Calculated properties

ωB97X-D3(BJ) gives the gas-phase reaction MoOCl4 + cyclo[OSiH2OSiH2OSiH2] → MoO(OSiH2OSiH2OSiH2Cl)Cl3 (second reactant: a molecular model of a siloxane ring of three Si; surface modeled: silica) an entropy of activation at 298 K and 1 bar (singlet pathway, from separated reactants) of -180.9 J/(mol K) and a ZPVE term in the enthalpy barrier for the singlet channel with respect to infinitely separated reactants of 3.2 kJ mol⁻¹. ωB97M-V//ωB97X-D3(BJ) gives gaseous NiMe (name: methylnickel) (remark: a ground state's spin is unsure) an energy change on structural relaxation of the anion after vertical electron attachment of -0.02 eV. ωB97M-V//ωB97X-D3(BJ) gives the gas-phase dissociation SiH3(NEtMe)⁺ → SiH2(NEtMe) + H⁺ (remark: not checked against measurements) an E_diss at 0 K of 9.29 eV. scalar-relativistic r2SCAN gives the C–K pair (neutral atoms, isolated) (lowest unrestricted SCF solution located) a S² expectation value at an internuclear distance of 0.35 Å of 0.75, a S² expectation value at an internuclear distance of 0.4 Å of 0.75, a S² expectation value at an internuclear distance of 0.45 Å of 0.75, a S² expectation value at an internuclear distance of 0.5 Å of 0.75, a S² expectation value at an internuclear distance of 0.6 Å of 0.76 and a S² expectation value at an internuclear distance of 0.7 Å of 0.75. ωB97M-V//ωB97X-D3(BJ) predicts that the gas-phase dissociative electron attachment e⁻ + HfF(NMe2)2 → HfF(NMe2) + NMe2⁻ (remark: not checked against measurements) has a reaction threshold energy from thermochemistry at 0 K of 3.25 eV. ωB97M-V//ωB97X-D3(BJ) gives gaseous Cr(PF3)2⁻ (sextet, anion of: bis(trifluorophosphine)chromium) (remark: the quartet is spin-contaminated, so the true gap may differ much) an electronic energy difference E(quartet) − E(sextet) of 0.42 eV. PBEsol on r2SCAN+rVV10 geometries gives a proton bound to O at the 180° domain wall on (100) in tetragonal PbTiO3 (under SrTiO3 epitaxial constraint on a and b, charge state +1, defect at (0, 0.5, 0.5) in paraelectric-cell coordinates, wall area per defect 65 Å²) (remark: not checked against measurements; uncorrected for its images' field, which can attract the wall) an Eb to the domain wall (positive if attractive) of 0.197 eV and a magnitude of the defect energy difference between the two domains of 0.008 eV. r2SCAN gives a Zn atom (bonded to 4 O; 3.79 Å from the defect) at an O vacancy holding two H (charge +2; as one H on metal and a hydroxyl; the missing O was bonded to 3 In and 1 Ga; nearest metals Ga at 1.8 Å, In at 2.3 Å, In at 2.5 Å, In at 2.5 Å and Ga at 3.6 Å) in a-In–Ga–Zn–O with cation ratio In:Ga:Zn = 2:1:2 (remark: not checked against measurements; a learned potential made the glass; without the cell's charged background, about 0.2 eV higher per unit of positive charge; with the core hole its sign may differ) a Zn 1s BE shift (initial state only) vs. mean Zn BE of the defect-free film of 0.61 eV and an initial-state Zn 1s core-level binding energy shift relative to the same atom in the defect-free structure of 0.36 eV. r2SCAN ΔSCF predicts that a Ga atom (neighbours O at 1.90, 1.91, 1.94, 1.97 and 1.99 Å; nearest metal Ga at 2.81 Å) in amorphous InGaZnO4 cooled from the melt at 3 K/ps (pristine, quenched model 8) (remark: not checked against measurements; a learned potential made the glass) has a Ga 2p core-level binding energy shift relative to the Ga average in the defect-free film of -0.12 eV. r2SCAN with HSE06 band edges + a polaron self-interaction correction gives Na at the Al position (Na_Al) in zinc blende aluminum monophosphide (space group F-43m) (best-case growth conditions for incorporation, μ_Na = -0.71 eV and μ_Al = -1.18 eV with the elemental standard states as zero) (remark: not checked against measurements) an E_form at the VBM (q = -1) of 4.07 eV and a defect formation energy E^f for a mid-gap Fermi level of 2.93 eV. harmonic transition-state theory on r2SCAN+rVV10//rev-vdW-DF2 predicts that the reaction cyclo[CCCHCHCH]* → CCHCHCHC* on Mo(110) (remark: the same calculation in rev-vdW-DF2 missed its lab check on barriers) has a lg(k_fwd/s⁻¹) at 200 °C of 5.2, a lg(k_fwd/s⁻¹) at 300 °C of 6.7, a lg(k_fwd/s⁻¹) at 400 °C of 7.7 and a log10 of the reverse rate constant in s⁻¹ at 300 °C of 2.0. a collision-limit estimate on r2SCAN-D4//PBE0-D3(BJ) gives the gas-phase reaction BiH2(OSiMe3) → BiH2 + OSiMe3 (remark: not checked against measurements) an upper bound on log10(k∞/s⁻¹) at 200 °C of -12.4, an upper bound on log10(k∞/s⁻¹) at 300 °C of -7.0 and an upper bound on log10(k∞/s⁻¹) at 400 °C of -3.2. transition-state theory on ωB97M-V//PBE0-D3(BJ) predicts that the gas-phase reaction Se(OiPr)2 → Se(OH)(OiPr) + propene (remark: not checked against measurements) has a log10 of the high-pressure-limit unimolecular rate constant k∞ in s⁻¹ at 200 °C of -12.5, a log10 of the high-pressure-limit unimolecular rate constant k∞ in s⁻¹ at 300 °C of -7.8 and a log10 of the high-pressure-limit unimolecular rate constant k∞ in s⁻¹ at 400 °C of -4.6. r2SCAN gives the γ-line for a rigid shift of 1/3[1-100] on the (0001) plane of rhenium (Re) (space group P63/mmc) a magnitude of the slip vector of 1.593 Å. HSE06 predicts that a Ga vacancy near the interface of Al2O3 on GaN(0001) (GaN side of interface 1, the Ga-face (0001) of GaN facing Al2O3, 3.4 Å in, 4 N neighbours) (remark: one site in one model; a metastable level; this method missed its lab check) has a Franck–Condon (vertical) charge transition level, 0 → -1, above the GaN valence band edge of 2.00 eV, an E(q = -1, geometry of q = 0) − E(q = -1, relaxed geometry) of 0.44 eV, a Franck–Condon (vertical) charge transition level, -1 → 0, above the GaN valence band edge of 0.83 eV, an E(q = 0, geometry of q = -1) − E(q = 0, relaxed geometry) of 0.73 eV and a 1D configuration coordinate offset ΔQ, charge states 0/-1 of 3.2 amu^½ Å. rev-vdW-DF2 predicts that SiCH3 surface species on an MoSi2(112) slab (tetragonal, Si-terminated) (remark: this method missed its lab check; the surface itself rearranges) has a formation energy w.r.t. CH4(g) + SiH4(g) + H2(g) of -0.17 eV. r2SCAN+rVV10 predicts that Pca2₁ Hf0.5Zr0.5O2 with 6.25% Te on the cation sites (zero stress, one Hf15Zr15Te2O64 special quasirandom structure (SQS)) (remark: not checked against measurements) has a lattice constant a of 5.276 Å, a b of 5.055 Å and a cell length c of 5.074 Å. r2SCAN+rVV10//rev-vdW-DF2 gives gaseous MgC11H21NO3 in the saturated vapor over solid Mg2(dmamp)2(acac)2 (molecular crystal, space group P-1, 1 formula unit per primitive cell) (remark: the same calculation in rev-vdW-DF2 missed its lab check on differences between like compounds; melting and decomposition are ignored) a mole fraction at the temperature giving a vapor pressure of 1 Torr of 8.6e-08. r2SCAN+rVV10 gives EtOH adsorbed on bare monoclinic HfO2(001) (molecularly adsorbed at 0.95 per nm²) (remark: the surface is metastable, as it has a lower form; at best metastable, as a reacted form is lower in r2SCAN+rVV10) a surface deformation energy of 0.29 eV, a deformation energy of the adsorbate of 0.11 eV, an E_int between the deformed adsorbate and surface of -2.27 eV and a nonlocal dispersion contribution to the adsorption energy of -0.30 eV. r2SCAN-D4//ωB97X-D3(BJ) gives dissociative electron attachment to gas-phase Al(OAc) giving OAc⁻ and Al (remark: not checked against measurements) a reaction threshold energy from thermochemistry at 0 K of 2.11 eV. scalar-relativistic CCSD(T) gives the He–Se pair (neutral atoms, isolated) (vs. Ecm, classical scattering on the repulsive part of V(r), lowest state found) (remark: not checked against measurements) a transport cross-section σtr at E = 100 eV of 1.37 Å², a transport cross-section σtr at E = 300 eV of 0.677 Å², a transport cross-section σtr at E = 1000 eV of 0.253 Å² and a transport cross-section σtr at E = 3000 eV of 0.0912 Å². B3LYP-D4/C-PCM with no outer waters predicts that the aqueous [Ru(C10H12N2O8)(H2O)]⁻ ion (octahedral, doublet, ligand bound by 2 amine N and 3 carboxyl O; ligand, in any protonation state: ethylenediaminetetraacetate) has an O-H bond distance (most positive H) of 0.970 Å, a ZPVE of 697.4 kJ mol⁻¹ and a co-ordination number of the ruthenium centre of 6. ωB97M-V/SMD//B3LYP-D4 gives the wet-etch step in which H3PO4 and H3O⁺ in water jointly break the Si-O bond of the SiO2 cluster model Si(OH)2F-OSiH3 (1 M pre-complexed etchant, +3 explicit H2O, associative route) (remark: this method missed its lab check) a ΔG of the reactant complex vs. separated reactants (25 °C) of 22.4 kJ mol⁻¹, a Gibbs energy of activation Δ‡G for TS1 measured from the isolated reactants (formation of the Si-O bond, 25 °C) of 39.4 kJ mol⁻¹, a Gibbs free energy of the first intermediate (adduct) relative to the separated reactants at 25 °C of 23.3 kJ mol⁻¹, a ΔG(separated reactants → adduct Int2) at 25 °C of 65.2 kJ mol⁻¹ and a relative free energy of the product complex (PC) at 25 °C, with the sum of the isolated reactants set to zero of 30.3 kJ mol⁻¹. r2SCAN predicts that In at the Si position (In_Si) in 3C-carborundum has an unpaired electron count at charge 0 of 1 and an unpaired electron count at charge -1 of 0.0.